Computed values

CoAg (P$\bar{6}$m2); DFT-PBEsol; density of states N(E) averaged over approximately E$_F$ ± 0.2 eV 1.186 states/eV per atom; ⟨v$_F$⟩ 2.981 10⁵ m/s; spin polarization around the Fermi energy -74.50 %; max. atomic spin moment m$_s$ 1.808 Bohr magnetons
GaSb (P4/nmm); DFT (LDA); density of states N(E) averaged over approximately E$_F$ ± 0.2 eV 0.494 states/eV per atom; ⟨v$_F$⟩ 8.563 10⁵ m/s